BIn3P4 (No. 215) (at 0.5 GPa) was studied in PET-MAD-S 1.6 (machine-learned potential), where its volume equals 21.3 Å³/atom.